Formula	Space group	Functional	Bulk modulus [GPa]
Be2ZnCdO4	Pm	PBEsol	151
PtHfS2Se2	#6	MACE-MPA-0+D3(BJ) (machine-learned potential)	39
In4Sb2AsP	#111	PET-OMat-S (machine-learned potential)	43
SnPbSSe	#160	PET-OMAD-S (machine-learned potential)	53